trigonal Ag₃CuSn₄ [P3̄m1, No. 164] by DFT (PBE) -> density 7.873 g/cm³, mean distance to the nearest neighbour 2.767 Å, lattice constant a 4.364 Å, lattice constant c 11.02 Å, mean distance from the Ag site to its 8 nearest neighbours 2.877 Å
tetragonal Ce₂TiAlO₆ [P4/mmm, No. 123] by DFT (PBEsol) -> volume 11.2 Å³ per atom
pre-perovskite PbTiO₃ [I4/m, No. 87], under biaxial strain of +1.5% in the (001) plane by DFT (PBE) -> hole mass (harmonic mean over directions) 1.216 m_e, energy relative to the unstrained cell 1.168 meV/atom, mean in-plane stress, positive in tension 1.056 GPa
TiO2 [P6222] by DFT (PBE) (remark: without LO-TO splitting) -> top optical phonon 953 cm⁻¹ [lab value: TiO2 (rutile, P42/mnm): highest zone-centre phonon = 826 cm⁻¹ (Raman-active B2g mode)]